First-principles data

| formula | space group | case | functional | remark | specific surface energy [J/m2] |
|---|---|---|---|---|---|
| La3Cu2Zn | P4/mmm | (110) surface, 10.3 Å film | r2SCAN+D4+SOC | doubtful: it includes the strain energy of another functional's geometry | 0.91 |
| tetragonal HfV2Ga4 | #139 | (101) face, 16.0 Å thin film | WC | doubtful: it includes the strain energy of another functional's geometry | 1.70 |